ordered Cs0.25K0.75F [Pm-3m, cubic] was studied in PET-MAD-S 1.6+D3(BJ) (machine-learned potential), where its mixing enthalpy with respect to Fm-3m CsF and Fm-3m KF equals 60.00 meV/atom.